r²SCAN+rVV10 run on ferroelectric Pca2_1 ZrO2(001) film sandwiched between W(110) electrodes under short-circuit conditions, 8 cation planes thick, bcc W strained to fit the film, abrupt single-domain model, polarization counted from cubic fluorite, with 1/2 H added for each outermost cation at its top interface, polarized toward the top interface (remark: not checked against measurements) finished: internal electric field along the film normal (positive along the polarization) = 0.8 MV/cm
RPBE on r²SCAN+rVV10 geometries run on ferroelectric orthorhombic (Pca2_1) Hf0.5Zr0.5O2(001) sandwiched between RuAl(110) electrodes under short-circuit conditions, 8 cation planes thick, ordered alloy, CsCl-type RuAl strained to fit the film, abrupt single-domain model, polarization counted from cubic fluorite, with 1 O added for each outermost cation at its top interface, polarized away from the top interface (remark: not checked against measurements; an electrode reconstructed) finished: internal electric field along the film normal (positive along the polarization) = 0.5 MV/cm
PBEsol on r²SCAN+rVV10 geometries run on ferroelectric Pca2_1 Hf0.5Zr0.5O2(111) film sandwiched between Ru(0001) electrodes under short-circuit conditions, 6 cation planes thick, ordered alloy, hcp Ru strained to fit the film, abrupt single-domain model, polarization counted from cubic fluorite, with V in place of all the outermost cations and 1/2 O added for each outermost cation at its top interface, polarized toward the top interface (remark: not checked against measurements; sensitive to spin; the film became distorted at an interface) finished: internal electric field along the film normal (positive along the polarization) = 4.8 MV/cm
LDA on r²SCAN+rVV10 geometries run on short-circuited RhAl(110)/wurtzite ZnO(0001)/RhAl(110) capacitor, 8 cation planes thick, CsCl-type RhAl strained to fit the film, abrupt single-domain model (remark: not checked against measurements; the electrode is strained by up to 6.0%; carriers spilled into the film in r2SCAN+rVV10, so barriers and fields reflect a pinned band edge, not the interface) finished: internal electric field along the film normal (positive along the polarization) = 5.5 MV/cm
LDA on r²SCAN+rVV10 geometries run on a shorted capacitor of polar (Pca21) Hf0.5Zr0.5O2 (001) between W(111) electrodes, 8 cation planes thick, ordered alloy, bcc W strained to fit the film, abrupt single-domain model, polarization counted from cubic fluorite (remark: not checked against measurements; the electrode is strained by up to 6.7%) finished: internal electric field along the film normal (positive along the polarization) = 5.0 MV/cm
LDA on r²SCAN+rVV10 geometries run on short-circuited CoSi2(001)/ZrO2(001)/CoSi2(001) capacitor with a ferroelectric Pca2_1 film and Co-terminated electrodes, 8 cation planes thick, fluorite-type CoSi2 strained to fit the film, abrupt single-domain model, polarization counted from cubic fluorite (remark: not checked against measurements) finished: internal electric field along the film normal (positive along the polarization) = 8.1 MV/cm
LDA on r²SCAN+rVV10 geometries run on a shorted capacitor of wurtzite ZnO (0001) between MoSi2(110) electrodes, 8 cation planes thick, tetragonal MoSi2 strained to fit the film, abrupt single-domain model (remark: not checked against measurements; the electrode is strained by up to 5.6%; carriers spilled into the film in r2SCAN+rVV10, so barriers and fields reflect a pinned band edge, not the interface) finished: internal electric field along the film normal (positive along the polarization) = 3.7 MV/cm
TASK on r²SCAN+rVV10 geometries run on tetragonal P4mm BaTiO3(001) ferroelectric capacitor with Pt(001) electrodes under short-circuit boundary conditions, 17 cation planes thick, ending in BaO, fcc Pt strained to fit the film, abrupt single-domain model, with La in place of all the outermost cations at its top interface, polarized away from the top interface, reached by spontaneous reversal from the opposite polarity (remark: not checked against measurements) finished: internal electric field along the film normal (positive along the polarization) = 0.5 MV/cm